First-principles data

Within r²SCAN+rVV10, tetragonal NaAgIn2S4 (I-4, no. 82) is found to have a directionally averaged hole effective mass (harmonic mean) of 0.625 mₑ.

OsGa (Pm-3m) was studied in MS-PBEl, where its DOS near EF (about ±0.2 eV) equals 0.704 states/eV per atom and its mean Fermi velocity ⟨vF⟩ equals 6.487 10⁵ m/s.

Within HISS, Al4P2AsSb (Pmm2) is found to have a directionally averaged hole effective mass (harmonic mean) of 0.355 mₑ, an arithmetic mean of the Voigt and Reuss shear moduli of 47.41 GPa, a Young's modulus E in the Hill approximation of 119.0 GPa, a highest zone-center phonon frequency of the computed cell of 418.3 1/cm, a Voigt-Reuss-Hill Poisson ratio ν_VRH of 0.256 and a hardness (Vickers, empirical estimate) of 7.159 GPa.

rhombohedral BaCuInSn (R3m, no. 160) was studied in PBEsol, where its product of resistivity and electron mean free path, averaged over directions equals 25.59 10⁻¹⁶ Ω m², its ρλ perpendicular to the c-axis equals 20.41 10⁻¹⁶ Ω m², its ρ × λ parallel to the c axis equals 51.96 10⁻¹⁶ Ω m², its Voigt-Reuss-Hill Poisson ratio ν_VRH equals 0.282, its polycrystalline longitudinal elastic wave velocity vl equals 3.436 km/s and its polycrystalline transverse sound velocity equals 1.893 km/s.

orthorhombic YMnRuGe2 (F222, no. 22) was studied in r²SCAN, where its DOS near EF (about ±0.4 eV) equals 0.375 states/eV per atom, its electron spin polarization in an energy window around EF equals 8.39 % and its largest local magnetic moment (spin contribution) equals 3.362 μB.

Within optB88-vdW, tetragonal Zr4Al (I4/m, no. 87) is found to have a mean atomic volume of 21.5 Å^3/atom.

YZr2N3 (I4/mmm) (-1% biaxial strain in the (001) plane) was studied in HSE06, where its DOS near EF (about ±0.2 eV) equals 0.193 states/eV per atom, its strain energy equals 4.429 meV per atom and its mean in-plane stress σ∥ (positive = tensile) equals -5.857 GPa.

trigonal SrSn2Te3 (P-3m1, no. 164) was studied in PET-OMat-S (machine-learned potential) (remark: without LO-TO splitting), where its highest optical phonon frequency at Γ equals 133 1/cm.